Calculated properties

When Cs2CaICl3 (Immm, orthorhombic) is calculated with PBEsol, the mean electronic dielectric constant ε∞ is 2.737 and the isotropically averaged refractive index n(λ → ∞) is 1.654.
We ran LDA on TiV3Mo2Ru2N4 (C2, monoclinic) and found that its electronic DOS in a window of about ±0.4 eV centered on the Fermi energy is 0.695 states/eV per atom.
When ZnHg4SSe4 (Imm2, orthorhombic) is calculated with Stillinger-Weber (force field), the atomic volume is 26 A^3/atom.
We ran r2SCAN on Cs2OsO2F4 (C2/m, monoclinic) (-1.2% uniaxial strain along [001]) and found that its static εr is 7.